{"compound": "thermal ALD of Rh on Rh(111) from Rh(acac)3, then CH3OH", "system": "doses: 10 Pa for 2 s then 100 Pa for 10 s, with 5 s purges, acac: acetylacetonate", "method": "a mean-field microkinetic model on optB88-vdW//rev-vdW-DF2 (worse than guessing on published processes)", "remark": "this model missed its lab check; the model has no sink for the precursor's carbon, so any that stays limits growth; no growth of Rh, with solid C favoured; that may be false, as this functional puts deposition too far uphill", "net Rh GPC at 200 °C [atoms/nm²]": 0.00, "net Rh GPC at 300 °C [atoms/nm²]": 0.00, "net Rh GPC at 400 °C [atoms/nm²]": 0.00}